First-principles data

Calculations on MoTa2N3(11-20) (P-6m2) (5.8 Å thin film) with r2SCAN+rVV10 yield an average DOS within approximately ±0.2 eV of the Fermi level of 0.602 states/eV per atom.
Calculations on a Ga dopant on a Mo site in A15 trimolybdenum silicide (substituted fraction x = 1/24) with HSE12s yield an average DOS within approximately ±0.4 eV of the Fermi level of 0.393 states/eV per atom.
With GGA-PBEsol, we obtain for In8AuAg3 (P422) a cell volume per atom of 22 A^3/atom.
With r²SCAN, we obtain for GaZr2Y (Cmcm) a formation energy from the elements of -0.4 eV per atom.
With HSE, we obtain for Ta3Ti2V2C7 (R-3m) an average DOS within approximately ±0.4 eV of the Fermi level of 0.264 states/eV per atom.
Calculations on wolframite nickel tungsten oxide(010) (16.9 Å thin film) with HLE16 (remark: not the ground state) yield a valence band maximum below the vacuum level of 9.6 eV.
With GGA-PBEsol, we obtain for AuAgV4S8 (Cm) (remark: doubtful: two programs disagree under PBEsol) an extinction coefficient at 589 nm of 1.680.
With SOGGA11, we obtain for Al12Rh3Ir (Imm2) a formation energy from the elements of -0.7 eV per atom.
With BLYP, we obtain for a 2D sheet of CuGeO3 (copper metagermanate) an electron affinity χ of 5.8 eV.
With HSE, we obtain for a neutral vacancy on the Te sublattice (5-fold site) in PuTe2 (plutonium ditelluride) (P4/nmm) (24 atoms per supercell) an average DOS within approximately ±0.4 eV of the Fermi level of 0.333 states/eV per atom, a DOS spin polarization near EF of 66.88 %, a total spin moment per cell of 41.57 μB and a highest spin magnetic moment among all atomic sites of 5.001 μB.
Calculations on an Ag dopant on a Cu site in In2CuPd5 (Pbam) (substituted fraction x = 1/4) with r²SCAN yield an average DOS within approximately ±0.4 eV of the Fermi level of 0.356 states/eV per atom.
Calculations on a neutral Ca-on-Al antisite defect in Al4Mg8Ca (C2/m) (26-atom supercell, elemental reference states) with r2SCAN-L (remark: doubtful: it includes the strain energy of another functional's geometry) yield a formation energy E_f of 0.9 eV.
With r²SCAN, we obtain for Sc5Sb4S (I4/mmm) a cell volume per atom of 24 A^3/atom.
Calculations on Y2Mg(001) (Cmcm) (10.8 Å thin film) with HSE (remark: doubtful: it includes the strain energy of another functional's geometry) yield a surface energy per unit area of 1.0 J/m^2.
Calculations on La2RhSe (R-3m) with AM05 yield an average DOS within approximately ±0.2 eV of the Fermi level of 0.624 states/eV per atom and an average band velocity magnitude at EF of 4.081 10⁵ m/s.
With HISS, we obtain for a Hf dopant on a Ta site (10-fold site) in Ni3Ta2 (P4/nmm) (substituted fraction x = 1/16) an average DOS within approximately ±0.4 eV of the Fermi level of 0.294 states/eV per atom.